Simulation summary

Crystal, Space group, System, Functional, Remark, Result
Ir, "Fm-3m, no. 225", "free-standing 1.09 nm thick (110) film, 8 atomic layers, with 9.5 Cl atoms/nm² adsorbed in an ordered layer on the top face", r²SCAN, "magnetic here, unlike the bulk, perhaps spuriously; functionals differ widely on its moments", max. site magnetic moment 0.38 μ_B; lowest signed atom-resolved magnetic moment (positive along the largest moment) -0.02 μ_B; net magnetic moment per 9-atom cell (sum of atomic moments) 0.65 μ_B
Co, "Fm-3m, no. 225", "free-standing 1.2 nm thick (111) film, 6 atomic layers", GGA-PBEsol, -, max. site magnetic moment 1.70 μ_B; lowest signed atom-resolved magnetic moment (positive along the largest moment) 1.60 μ_B; net magnetic moment per 6-atom cell (sum of atomic moments) 9.84 μ_B